Compound, System, Method, Remark, Result
wurtzite GaN with Zn on 8.33% of the cation sites and Hf on 8.33% of the cation sites, "(0001) film at 0% biaxial strain, one quasi-random Ga40Zn4Hf4N48 cell, single domain", r2SCAN+rVV10, -, clamped-ion piezoelectric constant e33 -0.90 C/m²; internal-strain part of the piezoelectric constant e33 2.09 C/m²; clamped-ion elastic constant C33 431 GPa
w-Al0.75Sc0.25N:Gd with Gd at 2.08% of cation sites, "zero stress, single Al35Sc12GdN48 SQS, monodomain state", r2SCAN+rVV10, -, clamped-ion piezoelectric constant e33 -0.51 C/m²; internal-strain part of the piezoelectric constant e33 2.72 C/m²; clamped-ion elastic constant C33 383 GPa
wurtzite GaN with B on 8.33% of the cation sites, "(0001) film at 0% biaxial strain, one quasi-random Ga44B4N48 cell, single domain", r2SCAN+rVV10, -, clamped-ion piezoelectric constant e33 -0.87 C/m²; internal-strain part of the piezoelectric constant e33 1.46 C/m²; clamped-ion elastic constant C33 489 GPa
polar o-Hf0.5Zr0.5O2 with 3.12% of the cations replaced by Zn and 1.56% of the O sites left vacant as compensation, "film orientation (001), biaxial strain -2%, alloy model: one Zr16Hf15ZnO63 SQS, domain state: single, tensor axes: 1 = long axis, 3 = P direction from the fluorite reference", r2SCAN+rVV10, -, clamped-ion piezoelectric constant e33 0.64 C/m²; internal-strain part of the piezoelectric constant e33 -1.40 C/m²; clamped-ion elastic constant C33 447 GPa
Ce-alloyed polar Pca2₁ Hf0.5Zr0.5O2 with Ce on 18.8% of cation sites, "zero external stress, one Hf13Zr13Ce6O64 SQS supercell, one domain, index 1 for the long axis and 3 for the polar axis, pointing along P relative to fluorite", r2SCAN+rVV10, -, clamped-ion piezoelectric constant e33 0.61 C/m²; internal-strain part of the piezoelectric constant e33 -2.15 C/m²; clamped-ion elastic constant C33 419 GPa
wurtzite Al0.75Sc0.25N with Y on 8.33% of the cation sites, "(0001) film at -1% biaxial strain, one quasi-random Al32Sc12Y4N48 cell, single domain", r2SCAN+rVV10, -, clamped-ion piezoelectric constant e33 -0.56 C/m²; internal-strain part of the piezoelectric constant e33 2.68 C/m²; clamped-ion elastic constant C33 377 GPa
wurtzite GaN with Sc on 41.7% of the cation sites, "(0001) film at -2% biaxial strain, one quasi-random Ga28Sc20N48 cell, single domain", r2SCAN+rVV10, -, clamped-ion piezoelectric constant e33 -0.99 C/m²; internal-strain part of the piezoelectric constant e33 2.23 C/m²; clamped-ion elastic constant C33 361 GPa
polar o-ZrO2 with 6.25% of the cations replaced by Y and 1.56% of the O sites left vacant as compensation, "film orientation (001), biaxial strain -2%, alloy model: one Zr30Y2O63 SQS, domain state: single, tensor axes: 1 = long axis, 3 = P direction from the fluorite reference", r2SCAN+rVV10, functionals disagree widely, clamped-ion piezoelectric constant e33 0.65 C/m²; internal-strain part of the piezoelectric constant e33 -1.60 C/m²
Sn-alloyed polar Pca2₁ HfO2 with Sn on 12.5% of cation sites, "zero external stress, one Hf28Sn4O64 SQS supercell, one domain, index 1 for the long axis and 3 for the polar axis, pointing along P relative to fluorite", r2SCAN+rVV10, -, clamped-ion piezoelectric constant e33 0.58 C/m²; internal-strain part of the piezoelectric constant e33 -2.49 C/m²; clamped-ion elastic constant C33 451 GPa
Ge-doped wurtzite Al0.67Sc0.33N with Ge on 12.5% of cation sites and charge-compensating vacancies on 4.17% of cation sites, "zero stress, single Al24Sc16Ge6N48 SQS, monodomain state", r2SCAN+rVV10, -, clamped-ion piezoelectric constant e33 -0.54 C/m²; internal-strain part of the piezoelectric constant e33 2.82 C/m²; clamped-ion elastic constant C33 373 GPa
wurtzite ZnO with Cd on 25% of the cation sites, "(0001) film at +3% biaxial strain, one quasi-random Zn36Cd12O48 cell, single domain", r2SCAN+rVV10, -, clamped-ion piezoelectric constant e33 -0.53 C/m²; internal-strain part of the piezoelectric constant e33 2.56 C/m²; clamped-ion elastic constant C33 241 GPa
polar orthorhombic (Pca21) ZrO2 with Sn on 3.12% of the cation sites and uncompensated vacancies on 3.12% of the O sites, "stress-free, one quasi-random Zr31SnO62 cell, single domain, axis 1 the long one and 3 along the polarization as counted from fluorite", r2SCAN+rVV10, -, clamped-ion piezoelectric constant e33 0.66 C/m²; internal-strain part of the piezoelectric constant e33 -2.54 C/m²; clamped-ion elastic constant C33 405 GPa
polar orthorhombic (Pca21) ZrO2 with Al on 6.25% of the cation sites and compensating vacancies on 1.56% of the O sites, "(001) film at +2% biaxial strain, one quasi-random Zr30Al2O63 cell, single domain, axis 1 the long one and 3 along the polarization as counted from fluorite", r2SCAN+rVV10, the polar phase is strongly distorted, clamped-ion piezoelectric constant e33 0.50 C/m²; internal-strain part of the piezoelectric constant e33 -2.13 C/m²; clamped-ion elastic constant C33 410 GPa
Sn-alloyed polar Pca2₁ HfO2 with Sn on 6.25% of cation sites, "film orientation (111), biaxial strain 0%, alloy model: one Hf30Sn2O64 SQS, domain state: single, tensor axes: 1 = long axis, 3 = P direction from the fluorite reference", r2SCAN+rVV10, -, clamped-ion piezoelectric constant e33 0.60 C/m²; internal-strain part of the piezoelectric constant e33 -2.24 C/m²; clamped-ion elastic constant C33 454 GPa
w-Al0.67Sc0.33N:Ga with Ga at 16.7% of cation sites, "(0001) film, ε_xx = ε_yy = +3%, single SQS cell (Al24Sc16Ga8N48), single ferroelectric domain", r2SCAN+rVV10, -, clamped-ion piezoelectric constant e33 -0.38 C/m²; internal-strain part of the piezoelectric constant e33 3.79 C/m²; clamped-ion elastic constant C33 330 GPa
wurtzite GaN with 8.33% Mg and 8.33% Zr on the cation sublattice, "(0001) film, ε_xx = ε_yy = 0%, single SQS cell (Ga40Mg4Zr4N48), single ferroelectric domain", r2SCAN+rVV10, -, clamped-ion piezoelectric constant e33 -0.85 C/m²; internal-strain part of the piezoelectric constant e33 2.10 C/m²; clamped-ion elastic constant C33 418 GPa